| crystal | space group | case | method | remark | formation energy per atom [eV atom⁻¹] | experiment |
|---|---|---|---|---|---|---|
| Pt8SeS7 | P1 | - | r2SCAN meta-GGA | - | -0.5 | - |
| Nb4TiTa4 | Fmmm, No. 69 | - | MS-B86bl | doubtful: it includes the strain energy of another functional's geometry | 0.0 | - |
| AuZr4As | P4/mcc, No. 124 | - | r2SCAN meta-GGA | - | -0.7 | - |
| Ag2Cu3Sc | R3m, No. 160 | - | PET-MAD-S 1.6 (machine-learned potential) | - | -0.1 | - |
| Cu3Ag5 | I4mm, No. 107 | - | WC | doubtful: it includes the strain energy of another functional's geometry | 0.1 | - |
| Mg5SSe4 | Imm2, No. 44 | - | SCAN | doubtful: it includes the strain energy of another functional's geometry | -1.5 | - |
| Li2BaSiSTeSe2 | Cm | - | HSE06 hybrid DFT | doubtful: it includes the strain energy of another functional's geometry | -1.3 | - |
| K3AgH4 | Imm2 | - | HSE06 hybrid DFT | - | -0.1 | - |
| CaRuRhC2 | I-4m2 | - | DFT (PBEsol) | - | 0.1 | - |
| Cr2Hf2C3 | C2/m | - | DFT (PBEsol) | - | -0.6 | - |
| SnNi | P6/mmm, No. 191 | - | HSE06 hybrid DFT | doubtful: it includes the strain energy of another functional's geometry | -0.3 | SnNi (phase not stated): formation enthalpy = -62.7 kJ/mol (298 K) |
| Zr4N4At3I | Fmm2 | - | PET-MAD-S 1.6+D3(BJ) (machine-learned potential) | - | -1.7 | - |
| AgNiPt4 | P4/mmm, No. 123 | - | HSE06 hybrid DFT | doubtful: it includes the strain energy of another functional's geometry | -0.1 | - |
| In5P2As3 | I-4m2, No. 119 | - | HSE06 hybrid DFT | - | -0.3 | - |
| Pd2CoTi3 | P4/mmm, No. 123 | - | HSE06 hybrid DFT | doubtful: it includes the strain energy of another functional's geometry | -0.5 | - |
| GaHgSbTe | R3m, No. 160 | - | DFT (PBEsol) | - | -0.1 | - |
| K4ICl3 | Pm-3m, No. 221 | - | MS2 | doubtful: it includes the strain energy of another functional's geometry | -2.0 | - |
| ScMgS2 | R-3m, No. 166 | - | DFT (PBEsol) | - | -1.7 | - |
| CdZnCu4O8 | F-43m, No. 216 | - | SevenNet-l3i5 (machine-learned potential) | - | -0.6 | - |
| MoHfO5 | C2/c, No. 15 | - | HSE06 hybrid DFT | doubtful: it relaxed to a cell whose proportions differ from the given one's by over 8% | -2.6 | - |
| PdVS2 | P-6m2, No. 187 | - | DFT-LDA | doubtful: it includes the strain energy of another functional's geometry | -0.9 | - |
| BiBa2KO5 | Immm, No. 71 | - | MACE-MPA-0 (machine-learned potential) | - | -2.0 | - |
| OsRuRh8 | P2/m | - | DFT-LDA | - | 0.0 | - |
| VSiTe | P4/nmm, No. 129 | 2D sheet, 1 layer | DFT-LDA | doubtful: it includes the strain energy of another functional's geometry | -0.3 | - |